Relaxed structures from a DFT study of the etch step (*O)SiF3 + H2O(g) → *OH + SiF3(OH)(g) (H2O breaking the last Si-O back bond; once the site has reacted with 2 HF) on α-quartz SiO2(10-10) with 7.6 vicinal silanols per nm²

They can include metastable forms, forms that only their symmetry keeps from distorting, and reference structures, such as a clean host or a free molecule. Many lattices were held, and may come from another functional. Learned potentials proposed many of the starting structures, and made any amorphous part.

A slab (3 F, 23 H, 70 O and 30 Si atoms), relaxed in r2SCAN+rVV10 with the first 50 atoms held:
126
Lattice="11.1211 0 0 0.9374 11.7659 0 0 0 25" pbc="T T F"
O 2.27 1.44 6
O 9.13 3.794 6
O 4.869 6.147 6
O 11.729 8.5 6
O 7.468 10.853 6
H 9.507 0.821 6.15
H 1.326 1.627 6.058
H 5.245 3.174 6.15
H 8.186 3.98 6.058
H 0.985 5.527 6.15
H 3.925 6.333 6.058
H 7.845 7.88 6.15
H 10.785 8.686 6.058
H 3.584 10.234 6.15
H 6.524 11.04 6.058
O 10.154 1.363 6.607
O 5.893 3.716 6.607
O 1.633 6.069 6.607
O 8.493 8.422 6.607
O 4.232 10.776 6.607
Si 2.844 0.477 7.166
Si 9.704 2.83 7.166
Si 5.443 5.183 7.166
Si 1.182 7.536 7.166
Si 8.042 9.889 7.166
O 4.239 1.069 7.729
O 11.099 3.422 7.729
O 6.838 5.776 7.729
O 2.577 8.129 7.729
O 9.437 10.482 7.729
O 1.736 0.404 8.335
O 8.596 2.757 8.335
O 4.335 5.111 8.335
O 11.195 7.464 8.335
O 6.935 9.817 8.335
O 6.589 1.14 8.897
O 2.328 3.493 8.897
O 9.188 5.846 8.897
O 4.928 8.199 8.897
O 11.788 10.553 8.897
Si 5.005 1.33 9.123
Si 0.744 3.684 9.123
Si 7.604 6.037 9.123
Si 3.343 8.39 9.123
Si 10.203 10.743 9.123
Si 8.002 1.723 9.425
Si 3.741 4.076 9.425
Si 10.601 6.429 9.425
Si 6.34 8.782 9.425
Si 2.079 11.135 9.425
O 7.346 7.543 9.649
O 9.014 0.486 9.651
O 4.739 2.832 9.658
O 0.481 5.187 9.651
O 3.084 9.898 9.651
O 4.457 0.279 10.216
O 7.047 4.988 10.214
O 2.783 7.349 10.221
O 9.6 9.688 10.186
O 0.241 2.64 10.251
O 0.976 0.143 10.83
O 7.802 2.508 10.815
O 3.569 4.884 10.815
O 10.383 7.213 10.811
O 6.105 9.546 10.827
Si 0.64 1.615 11.426
Si 7.475 3.981 11.397
Si 3.177 6.341 11.415
Si 9.98 8.673 11.381
Si 5.815 11.026 11.4
O 8.806 4.548 12.121
O 11.254 9.286 12.146
O 7.173 11.549 12.1
O 2.001 2.069 12.194
O 4.446 6.961 12.22
H 3.905 11.671 12.265
O 10.51 1.507 12.427
O 6.228 3.877 12.413
O 1.883 6.155 12.358
O 8.701 8.503 12.351
O 4.534 10.952 12.416
H 3.168 9.643 12.927
O 2.505 9.045 13.314
O 9.544 11.632 13.271
O 4.346 2.321 13.396
O 11.113 4.631 13.411
O 6.808 6.978 13.393
Si 7.027 0.152 13.462
Si 9.526 4.88 13.53
Si 0.98 9.535 13.496
Si 10.034 0.545 13.648
Si 2.757 2.528 13.559
Si 5.226 7.169 13.613
Si 5.821 2.937 13.672
Si 1.449 5.294 13.658
Si 8.268 7.646 13.658
O 6.871 1.723 13.786
O 0.927 11.118 13.837
O 2.495 4.081 13.862
O 9.307 6.434 13.901
O 5.034 8.661 14.245
O 8.974 3.904 14.716
O 4.706 6.094 14.731
O 11.522 8.625 14.724
O 7.396 11.029 14.696
O 2.323 1.579 14.804
H 1.393 1.436 15.029
O 10.078 1.395 15.018
H 9.67 2.286 15.008
O 6.019 3.785 15.036
H 8.035 3.952 14.976
H 3.777 6.146 15.022
O 1.62 6.177 14.997
H 1.203 7.064 15.028
O 8.401 8.564 14.978
H 10.583 8.682 14.966
H 7.983 9.456 14.98
H 5.541 4.642 15.074
H 6.735 11.503 15.275
F 3.658 10.605 15.373
Si 4.399 9.241 15.589
H 3.861 0.863 15.709
O 4.764 0.749 16.058
F 3.383 8.242 16.251
F 5.533 9.514 16.645
H 4.661 0.55 16.993

A slab (3 F, 23 H, 70 O and 30 Si atoms), relaxed in r2SCAN+rVV10 with the first 50 atoms held:
126
Lattice="11.1211 0 0 0.9374 11.7659 0 0 0 25" pbc="T T F"
O 2.27 1.44 6
O 9.13 3.794 6
O 4.869 6.147 6
O 11.729 8.5 6
O 7.468 10.853 6
H 9.507 0.821 6.15
H 1.326 1.627 6.058
H 5.245 3.174 6.15
H 8.186 3.98 6.058
H 0.985 5.527 6.15
H 3.925 6.333 6.058
H 7.845 7.88 6.15
H 10.785 8.686 6.058
H 3.584 10.234 6.15
H 6.524 11.04 6.058
O 10.154 1.363 6.607
O 5.893 3.716 6.607
O 1.633 6.069 6.607
O 8.493 8.422 6.607
O 4.232 10.776 6.607
Si 2.844 0.477 7.166
Si 9.704 2.83 7.166
Si 5.443 5.183 7.166
Si 1.182 7.536 7.166
Si 8.042 9.889 7.166
O 4.239 1.069 7.729
O 11.099 3.422 7.729
O 6.838 5.776 7.729
O 2.577 8.129 7.729
O 9.437 10.482 7.729
O 1.736 0.404 8.335
O 8.596 2.757 8.335
O 4.335 5.111 8.335
O 11.195 7.464 8.335
O 6.935 9.817 8.335
O 6.589 1.14 8.897
O 2.328 3.493 8.897
O 9.188 5.846 8.897
O 4.928 8.199 8.897
O 11.788 10.553 8.897
Si 5.005 1.33 9.123
Si 0.744 3.684 9.123
Si 7.604 6.037 9.123
Si 3.343 8.39 9.123
Si 10.203 10.743 9.123
Si 8.002 1.723 9.425
Si 3.741 4.076 9.425
Si 10.601 6.429 9.425
Si 6.34 8.782 9.425
Si 2.079 11.135 9.425
O 9.011 0.484 9.653
O 4.741 2.833 9.656
O 0.483 5.188 9.652
O 7.343 7.541 9.65
O 3.082 9.895 9.656
O 4.444 0.282 10.223
O 0.217 2.632 10.232
O 7.055 4.99 10.218
O 2.789 7.35 10.228
O 9.591 9.683 10.178
O 0.951 0.141 10.824
O 7.81 2.512 10.816
O 3.589 4.891 10.815
O 10.387 7.217 10.813
O 6.138 9.561 10.818
Si 0.651 1.619 11.41
Si 7.5 3.988 11.397
Si 3.186 6.341 11.42
Si 9.963 8.673 11.376
Si 5.899 11.056 11.385
O 7.309 11.611 11.964
O 2.001 2.153 12.126
O 8.839 4.556 12.11
O 4.442 6.976 12.243
O 11.212 9.309 12.161
O 8.678 8.494 12.337
O 10.544 1.516 12.448
O 6.27 3.907 12.434
O 1.899 6.137 12.368
O 4.743 10.98 12.533
H 3.075 9.763 12.748
O 2.516 9.115 13.209
O 4.373 2.326 13.334
H 5.006 10.422 13.28
O 9.575 11.648 13.305
Si 7.056 0.175 13.393
O 11.125 4.646 13.442
O 6.789 7.025 13.444
Si 2.78 2.502 13.496
Si 9.536 4.888 13.531
Si 0.986 9.552 13.477
Si 5.204 7.18 13.644
Si 10.064 0.565 13.671
Si 5.831 2.942 13.661
Si 1.481 5.266 13.668
Si 8.27 7.662 13.666
O 6.885 1.729 13.782
O 2.511 4.045 13.879
O 9.294 6.44 13.907
O 0.93 11.118 13.876
O 4.981 8.676 14.304
O 7.308 11.003 14.537
O 2.364 1.517 14.724
O 8.975 3.91 14.711
O 11.601 8.601 14.708
O 4.687 6.108 14.762
H 8.014 9.486 14.942
H 1.44 1.386 14.97
O 10.109 1.416 15.041
H 9.702 2.306 15.025
O 5.996 3.768 15.045
H 8.037 3.958 14.971
H 3.743 6.119 15.012
O 1.686 6.157 15.003
H 1.275 7.047 15.025
O 8.437 8.598 14.971
H 10.671 8.649 14.979
H 5.52 4.625 15.084
H 6.699 11.495 15.159
F 3.605 10.542 15.482
H 3.845 0.856 15.625
Si 4.335 9.171 15.687
O 4.743 0.69 15.973
F 3.307 8.154 16.287
F 5.462 9.403 16.756
H 4.645 0.541 16.918

A slab (3 F, 23 H, 70 O and 30 Si atoms), relaxed in r2SCAN+rVV10 with the first 50 atoms held:
126
Lattice="11.1211 0 0 0.9374 11.7659 0 0 0 25" pbc="T T F"
O 2.27 1.44 6
O 9.13 3.794 6
O 4.869 6.147 6
O 11.729 8.5 6
O 7.468 10.853 6
H 9.507 0.821 6.15
H 1.326 1.627 6.058
H 5.245 3.174 6.15
H 8.186 3.98 6.058
H 0.985 5.527 6.15
H 3.925 6.333 6.058
H 7.845 7.88 6.15
H 10.785 8.686 6.058
H 3.584 10.234 6.15
H 6.524 11.04 6.058
O 10.154 1.363 6.607
O 5.893 3.716 6.607
O 1.633 6.069 6.607
O 8.493 8.422 6.607
O 4.232 10.776 6.607
Si 2.844 0.477 7.166
Si 9.704 2.83 7.166
Si 5.443 5.183 7.166
Si 1.182 7.536 7.166
Si 8.042 9.889 7.166
O 4.239 1.069 7.729
O 11.099 3.422 7.729
O 6.838 5.776 7.729
O 2.577 8.129 7.729
O 9.437 10.482 7.729
O 1.736 0.404 8.335
O 8.596 2.757 8.335
O 4.335 5.111 8.335
O 11.195 7.464 8.335
O 6.935 9.817 8.335
O 6.589 1.14 8.897
O 2.328 3.493 8.897
O 9.188 5.846 8.897
O 4.928 8.199 8.897
O 11.788 10.553 8.897
Si 5.005 1.33 9.123
Si 0.744 3.684 9.123
Si 7.604 6.037 9.123
Si 3.343 8.39 9.123
Si 10.203 10.743 9.123
Si 8.002 1.723 9.425
Si 3.741 4.076 9.425
Si 10.601 6.429 9.425
Si 6.34 8.782 9.425
Si 2.079 11.135 9.425
O 7.345 7.543 9.649
O 9.013 0.486 9.651
O 4.739 2.832 9.658
O 0.482 5.187 9.651
O 3.084 9.898 9.651
O 4.468 0.28 10.222
O 0.222 2.638 10.241
O 7.056 4.99 10.221
O 2.79 7.348 10.222
O 9.606 9.689 10.19
O 0.966 0.142 10.829
O 7.796 2.509 10.817
O 3.571 4.881 10.815
O 10.386 7.214 10.812
O 6.103 9.543 10.827
Si 0.611 1.612 11.419
Si 7.511 3.99 11.401
Si 3.193 6.341 11.415
Si 9.993 8.676 11.384
Si 5.804 11.018 11.407
O 8.865 4.546 12.091
O 11.273 9.28 12.145
O 7.15 11.517 12.141
O 1.964 2.079 12.184
O 4.475 6.947 12.208
H 3.874 11.662 12.229
O 10.48 1.492 12.416
O 1.904 6.166 12.365
O 8.711 8.514 12.352
O 4.5 10.943 12.391
O 6.298 3.919 12.464
H 3.192 9.67 12.928
O 4.352 2.305 13.25
O 2.532 9.071 13.322
O 9.529 11.616 13.282
O 11.153 4.628 13.425
O 6.841 6.941 13.381
Si 7.014 0.134 13.492
Si 2.775 2.524 13.514
Si 9.566 4.89 13.508
Si 1 9.533 13.498
Si 10.019 0.535 13.65
Si 5.803 2.916 13.634
Si 5.259 7.157 13.599
Si 1.492 5.291 13.663
Si 8.285 7.642 13.651
O 6.862 1.716 13.787
O 2.543 4.079 13.838
O 0.92 11.116 13.842
O 9.345 6.442 13.877
O 5.094 8.66 14.201
O 8.991 3.916 14.689
O 4.721 6.101 14.73
O 11.552 8.608 14.719
O 2.394 1.588 14.783
O 7.391 11.047 14.754
H 1.476 1.431 15.037
O 10.058 1.392 15.014
H 9.661 2.286 14.997
H 8.066 3.995 14.969
O 1.677 6.168 15.005
H 3.791 6.183 15.015
H 1.261 7.055 15.041
O 8.402 8.547 14.98
H 10.618 8.665 14.973
H 7.974 9.432 15.013
O 5.848 3.684 15.065
H 5.418 4.57 15.081
F 3.924 10.694 15.355
H 6.813 11.578 15.373
Si 4.526 9.264 15.569
H 3.979 0.944 15.818
O 4.881 0.874 16.173
F 3.412 8.349 16.194
H 5.193 1.783 16.274
F 5.677 9.387 16.627

A slab (22 H, 69 O and 29 Si atoms), relaxed in r2SCAN+rVV10 with the first 50 atoms held:
120
Lattice="11.1211 0 0 0.9374 11.7659 0 0 0 25" pbc="T T F"
O 2.27 1.44 6
O 9.13 3.794 6
O 4.869 6.147 6
O 11.729 8.5 6
O 7.468 10.853 6
H 9.507 0.821 6.15
H 1.326 1.627 6.058
H 5.245 3.174 6.15
H 8.186 3.98 6.058
H 0.985 5.527 6.15
H 3.925 6.333 6.058
H 7.845 7.88 6.15
H 10.785 8.686 6.058
H 3.584 10.234 6.15
H 6.524 11.04 6.058
O 10.154 1.363 6.607
O 5.893 3.716 6.607
O 1.633 6.069 6.607
O 8.493 8.422 6.607
O 4.232 10.776 6.607
Si 2.844 0.477 7.166
Si 9.704 2.83 7.166
Si 5.443 5.183 7.166
Si 1.182 7.536 7.166
Si 8.042 9.889 7.166
O 4.239 1.069 7.729
O 11.099 3.422 7.729
O 6.838 5.776 7.729
O 2.577 8.129 7.729
O 9.437 10.482 7.729
O 1.736 0.404 8.335
O 8.596 2.757 8.335
O 4.335 5.111 8.335
O 11.195 7.464 8.335
O 6.935 9.817 8.335
O 6.589 1.14 8.897
O 2.328 3.493 8.897
O 9.188 5.846 8.897
O 4.928 8.199 8.897
O 11.788 10.553 8.897
Si 5.005 1.33 9.123
Si 0.744 3.684 9.123
Si 7.604 6.037 9.123
Si 3.343 8.39 9.123
Si 10.203 10.743 9.123
Si 8.002 1.723 9.425
Si 3.741 4.076 9.425
Si 10.601 6.429 9.425
Si 6.34 8.782 9.425
Si 2.079 11.135 9.425
O 9.012 0.485 9.649
O 4.74 2.831 9.658
O 0.482 5.188 9.651
O 7.345 7.544 9.652
O 3.082 9.896 9.656
O 4.434 0.271 10.189
O 0.221 2.636 10.24
O 7.047 4.987 10.219
O 2.809 7.354 10.241
O 9.61 9.691 10.195
O 0.964 0.143 10.83
O 7.807 2.5 10.817
O 3.587 4.885 10.815
O 10.39 7.215 10.812
O 6.099 9.552 10.826
Si 0.612 1.616 11.423
Si 7.474 3.971 11.399
Si 3.227 6.343 11.432
Si 10.002 8.676 11.386
Si 5.792 11.034 11.378
O 8.813 4.542 12.108
O 11.289 9.28 12.143
O 7.132 11.595 12.083
O 1.965 2.095 12.182
O 4.508 6.95 12.227
H 3.004 0.009 12.279
O 10.466 1.488 12.408
O 6.241 3.827 12.424
O 1.939 6.163 12.387
O 8.727 8.52 12.363
O 4.498 10.989 12.381
H 3.083 9.773 12.721
O 2.56 9.191 13.306
O 4.301 2.285 13.363
O 11.144 4.61 13.38
O 9.485 11.663 13.352
Si 6.956 0.131 13.478
Si 9.559 4.873 13.502
O 6.861 7.025 13.495
Si 0.993 9.563 13.502
Si 2.714 2.503 13.576
Si 5.27 7.279 13.625
Si 9.995 0.572 13.667
Si 5.76 2.917 13.681
Si 1.475 5.282 13.666
Si 8.344 7.654 13.682
O 6.771 1.676 13.897
O 2.508 4.067 13.895
O 9.377 6.43 13.862
O 11.987 11.13 13.864
O 5.161 8.838 14.088
H 4.253 9.179 14.127
H 6.444 10.463 14.479
O 7.314 10.875 14.614
O 8.983 3.92 14.698
O 11.587 8.617 14.721
O 2.23 1.531 14.768
O 4.71 6.255 14.775
O 10.081 1.444 15.019
H 9.663 2.33 15.015
O 5.899 3.806 15.023
H 8.05 3.995 14.962
H 5.455 4.681 15.033
O 1.605 6.179 15.003
H 3.768 6.287 15.017
H 1.176 7.063 15.001
O 8.612 8.556 15.001
H 10.646 8.656 14.973
H 8.198 9.446 15.014
H 1.307 1.528 15.054
